{"formula": "a 2-atom Zn cluster on bare GaAs(110)", "case": "unreacted with the surface", "xc": "rev-vdW-DF2", "remark": "the same calculation in r2SCAN+rVV10 missed its lab check", "energy of the heaped or upright form less the flat-lying form [eV]": 0.21}